Simulation summary

Formula  Symmetry  Method  S-wave velocity of the polycrystalline material [km s⁻¹]  Debye temperature Θ_D from the average sound velocity [K]
ordered Cs0.75Rb0.25O  C2  MACE-MPA-0 (machine-learned potential)  1.337  148.4